DFT results

DFT (LDA) predicts that a Ga2O3 monolayer (α-In2Se3 prototype) (homogeneous switching at fixed cell) (remark: not checked against measurements) has a polarization reversal barrier of 72.85 meV per 5-atom cell.

r²SCAN+rVV10 predicts that monolayer α-In2Se3-type In2Se2Te whose planes run Se, In, Te, In, Se from the bottom (homogeneous switching at fixed cell) (remark: not checked against measurements) has a polarization reversal barrier of 10.37 meV per 5-atom cell.

HSE06 on r²SCAN+rVV10 geometries predicts that an α-In2Se3-type monolayer of GaInS3 (S-Ga-S-In-S from the bottom) (the polar form is the one with its fourfold metal below, uniform polarization reversal at fixed lattice) (remark: not checked against measurements; not at this method's own saddle) has a ΔEsw from the polar form of 524.84 meV per 5-atom cell.

DFT (LDA) gives an α-In2Se3-type monolayer of Al2S2Se (S-Al-S-Al-Se from the bottom) (the polar form is the one with its fourfold metal below, uniform polarization reversal at fixed lattice) (remark: not checked against measurements) a ΔEsw from the polar form of 127.40 meV per 5-atom cell and a backward polarization reversal barrier from the reversed form of 69.92 meV per 5-atom cell.